First-principles data

## tetragonal CuO (cupric oxide) (P42/mmc), +1.6% biaxial strain in the (001) plane, other dimensions held
GGA-PBE results
D(E) averaged from about 0.2 eV below to about 0.2 eV above E_F: 0.557 states/eV per atom
Fermi-surface average of v_F: 2.983 10⁵ m/s
strain energy E_s: 3.338 meV atom⁻¹
average in-plane stress (σ_xx + σ_yy)/2 (tensile > 0): 4.104 GPa

## rock-salt AlP (Fm-3m)
optB88-vdW results
D(E) averaged from about 0.2 eV below to about 0.2 eV above E_F: 0.345 states/eV per atom
Fermi-surface average of v_F: 6.223 10⁵ m/s
Voigt–Reuss–Hill shear modulus: 51.06 GPa
polycrystalline Young's modulus (Hill): 130.2 GPa
second-order elastic constant C11: 175.8 GPa
second-order elastic constant C12: 57.19 GPa